First-principles data

BeB$_{12}$N$_{2}$ in #15 / r²SCAN+rVV10 / net magnetization: 0.00 Bohr magnetons per atom
film of BaF$_{2}$ (111) on Mg$_{4}$Ta$_{2}$O$_{9}$ (0001) / r²SCAN+rVV10 with HSE06 band edges / hole barrier from BaF$_{2}$ into Mg$_{4}$Ta$_{2}$O$_{9}$: -2.36 eV / electron barrier from Mg$_{4}$Ta$_{2}$O$_{9}$ into BaF$_{2}$: 0.586 eV
In (101) contact on BaSnO$_{3}$ (110), fit 3 / r²SCAN+rVV10 with HSE06 band edges (remark: this method failed a lab check: a barrier's change between two metals on one substrate) / Φ$_{Bn}$: -0.393 eV / Φ$_{Bp}$: 2.98 eV
Fm-3m BaF2(111) on I4/mmm Bi2O2Se(103) / r²SCAN+rVV10 with HSE06 band edges / hole barrier from BaF$_{2}$ into Bi$_{2}$O$_{2}$Se: -4.14 eV / electron barrier from Bi$_{2}$O$_{2}$Se into BaF$_{2}$: 3.74 eV